Computed values

Compound, Space group, Case, Theory, Remark, Result
amorphous Ga-Zn oxide (Ga:Zn = 1:1), -, "Zn atom (bonded to 4 O; to 6 O without the defect; 3.34 Å from the defect) at interstitial H (charge -1; as a hydroxyl; nearest metals Zn at 2.3 Å, Zn at 2.4 Å, Ga at 2.6 Å, Zn at 2.9 Å and Ga at 2.9 Å)", HSE06 on r2SCAN geometries, such values missed their lab check; a learned potential made the glass; metals trap two of the electrons; includes a lasting rearrangement of the glass, quadrupole coupling C_Q of ⁶⁷Zn -15.0 MHz
amorphous In-Ga oxide (In:Ga = 1:2), -, "Ga atom (bonded to 4 O; 3.14 Å from the defect) at an O vacancy (charge 0; the missing O was bonded to 1 In and 2 Ga; nearest metals In at 1.7 Å, Ga at 1.8 Å, Ga at 2.8 Å, Ga at 3.1 Å and In at 3.3 Å)", HSE06 on r2SCAN geometries, such values missed their lab check; a learned potential made the glass; includes a lasting rearrangement of the glass, quadrupole coupling C_Q of ⁷¹Ga 13.8 MHz
amorphous In-Zn-O with In:Zn = 1:5, -, "O atom (bonded to 4 Zn; 2.60 Å from the defect) at interstitial H (charge -1; as a hydroxyl; nearest metals Zn at 2.4 Å, Zn at 2.4 Å, Zn at 2.5 Å, Zn at 2.6 Å and Zn at 2.6 Å)", r²SCAN, "not checked against measurements; a learned potential made the glass; it may ionize in a larger cell; metals trap two of the electrons, and in HSE06 such forms are almost never as stable as charge +1; includes a lasting rearrangement of the glass; without the cell's charged background, about 0.2 eV higher per unit of positive charge; with the core hole its sign may differ", initial-state O 1s binding-energy shift (relative to its element's mean in the defect-free film) 0.12 eV; initial-state O 1s binding-energy shift (relative to the same atom without the defect) 0.19 eV
clean Pt(111), -, "C atom (in C2H5Ga; bonded to 3 H and C) of reacted GaEt3 (split into C2H5Ga (on Pt) and 2 × C2H5 (on Pt)), surface coverage 0.94 nm⁻²", r2SCAN ΔSCF on r2SCAN+rVV10 geometries, not checked against measurements; other products may be lower, "initial-state part of the C 1s shift (relative to C bonded to 3 H and C in gaseous GaEt3, after adding the adsorbate-free surface's work function) 1.59 eV"
α-cristobalite SiO2(101) with 4.9 single silanols per nm², -, "band of the Si-O stretch of OH bonded to Hf and Si (mixed with the torsion of OH bonded to Si; 2 modes per cell) at the reacting site before the step Hf-O-H* + TiCl4 → Hf-O-TiCl3* + HCl (earlier: HfCl4 binds at O-H and loses Cl as HCl, then H2O replaces the grafted group's Cl with OH, releasing HCl (three times)), 1.6 nm² cell", PBEsol, such values missed their lab check in r2SCAN+rVV10, harmonic wavenumber (intensity-weighted mean) 842 cm-1
cubic diamond (C), -, "substitutional aluminum dopant adjacent to a substitutional boron dopant, charge +1, nearly C3v symmetry, local vibrational mode: the highest of 2", r²SCAN, -, isotope shift of the harmonic wavenumber (¹⁰B in place of ¹¹B at the defect's B) 21.3 cm-1
TiSi2, P6222, "C40 structure, in tension along [2-1-10], other stresses relaxed", PBEsol, -, true tensile stress (at 15% tensile strain) 26.6 GPa; true tensile stress (at 16.1% tensile strain) 26.7 GPa; true tensile stress (at 17.5% tensile strain) 26.5 GPa; true tensile stress (at 20% tensile strain) 25.8 GPa
"F-covered monoclinic ZrO2(-111), 18.0 F atoms/nm²", -, "reaction Zr(PMe3)* + 4 F* → Zr vacancy + ZrF4(PMe3)(g) at a top Zr atom (originally bonded to 6 F; already out on the surface, 6.4 Å from its lattice site), rebuilt surface structure, A_cell = 1.33 nm²", ωB97M-V//r2SCAN+rVV10, "not checked against measurements; a state may be metastable; the surface has many rebuilt forms, and lower ones may exist; the surface is metastable, as it has a lower form", desorption energy of the etch product 3.34 eV
α-Al2O3, "R-3c, no. 167", "rhenium-on-aluminum substitution, lowest-energy structure taken separately for each charge", HSE06, not checked against measurements, "relaxation volume (charge -1, Fermi level at the valence band top) 10.1 Å³; relaxation volume (charge -1, Fermi level at the conduction band bottom) 1.9 Å³"
R3m γ-InSe with 6.25% P_Se (P concentration 1.1×10²¹ cm⁻³), -, "bulk layered host, neutral dopants in periodic supercell geometry at the site neighboring 3 In (bottom half of the layer in z), lattice held at undoped r2SCAN+rVV10 values, site sym. 3m, w/o SOC", HSE06 on r2SCAN+rVV10 geometries, "this method missed its lab check; another form is close in energy, and other methods may prefer it", rise of the absorption edge (undoped host with as many holes in rigid bands) 0.926 eV; optical effective mass (undoped host with as many holes in rigid bands) 0.640 m_e; unscreened plasma energy (undoped host with as many holes in rigid bands) 1.51 eV
SiH(CH3)3 + CH3CH2OH → SiH(CH3)2(OCH2CH3) + CH4 (gas-phase protonolysis), -, -, r2SCAN-D4//ωB97X-D3(BJ), -, reaction enthalpy at 298 K -109.0 kJ/mol
"bare tetragonal SrTiO3(001), SrO-ended", -, "ordered monolayer of the phosphonic acid C4H11O3P (R-PO(OH)2 → RPO3H* + H*, R = butyl, H* on a surface anion), coverage 4.95 molecules nm⁻², 3 per surface cell", rev-vdW-DF2, -, number of gauche bonds in the tails 0 per cell; mean number of bonds to the surface 3 per molecule; mean bond length from the molecule's O to the surface's Sr 2.63 Å
CdTe, "F-43m, no. 216", "under uniaxial strain perpendicular to (110), in-plane lattice parameters fixed", r²SCAN, past the first instability in r2SCAN, strain energy (at 18% tensile strain) 166.2 meV/atom; strain energy (at 21% tensile strain) 211.1 meV/atom; strain energy (at 24% tensile strain) 256.2 meV/atom; strain energy (at 27% tensile strain) 300.2 meV/atom
an O vacancy holding one H in amorphous In-W oxide (In:W = 5:1), -, "12 sampled sites that can trap electrons, Fermi level at the conduction band minimum", HSE06, "a learned potential made the glass; not checked against measurements; single trapped electrons weren't searched, and may be lower in hybrids", share of sites whose stable charge is +1 100 %
amorphous In-Ga-Zn-O (In:Ga:Zn = 1:3:6), -, "O atom (bonded to 1 Ga and 2 Zn at 1.90 to 2.01 Å), defect-free, melt-quenched sample 6", r²SCAN, such values missed their lab check; a learned potential made the glass, quadrupole coupling C_Q of ¹⁷O 5.01 MHz; field-gradient asymmetry η 0.61
the reaction Ru(EtCp)2* → Ru(cyclo[C(CHCH3)CHCHCHCH])(EtCp)* + H* on Ru(0001) precovered with 3.8 CO per nm², -, 1.59 nm² cell, RPBE//rev-vdW-DF2, -, "energy of the transition state less that on the clean surface, both relative to the gas 0.09 eV"